Simulation summary

At the r2SCAN+U shifted to the HSE06 gap level, CePaV2O8 in C2 shows a refractive index nb at 589 nm of 2.10, a refractive index at 589 nm nearly normal to the ab plane of 2.35 and a refractive index at 589 nm in a direction 4° from the a axis of 2.84.
At the r2SCAN shifted to the HSE06 gap with spin–orbit coupling level, FrKI₂ in R3̄m shows an ordinary-ray index of refraction at a wavelength of 589 nm of 1.77 and a refractive index along the c axis at 589 nm of 1.79.
According to r2SCAN+U shifted to the HSE06 gap, Tl2MnF4 in I4/mmm has an ordinary-ray index of refraction at a wavelength of 589 nm of 1.87 and a refractive index along the c axis at 589 nm of 1.89.
At the r2SCAN+rVV10 shifted to the HSE06 gap level, Na2RuBr6 in P21/c shows a refractive index at 589 nm in a direction 17° from the a axis of 2.02, a refractive index (589 nm, 16° from c) of 2.42 and a refractive index nb at 589 nm of 2.76.
According to r2SCAN shifted to the HSE06 gap, Ca₂ZnWN₄ in Pmn2₁ has an index of refraction for a-polarized light (589 nm) of 2.48, a refractive index nb at 589 nm of 2.36 and a refractive index along the c axis at 589 nm of 2.40.
According to r2SCAN shifted to the HSE06 gap, HgRu(SO₄)₂ in P1̄ has a refractive index (589 nm, 12° from c) of 0.94, a refractive index at 589 nm in a direction 42° from the a axis of 1.21 and a n(589 nm) at 18° from the b axis of 1.77.
According to r2SCAN+rVV10 shifted to the HSE06 gap, C₁₂H₁₂N₂O₅ in P1̄ has a n(589 nm) at 45° from the b axis of 1.51, a refractive index at 589 nm in a direction 37° from the a axis of 1.92 and a refractive index (589 nm, 19° from c) of 2.08.
According to r2SCAN+U shifted to the HSE06 gap, CrTiVO6 in P42nm has an ordinary-ray index of refraction at a wavelength of 589 nm of 3.49 and a refractive index along the c axis at 589 nm of 3.45.